Simulation summary

We ran LAK on cubic Mg4SeO3 (Pm-3m) (remark: doubtful: the cell and its end members may not have kept one structure) and found that its MgO–MgSe mixing energy (Fm-3m endmembers as reference) is 562.2 meV atom⁻¹.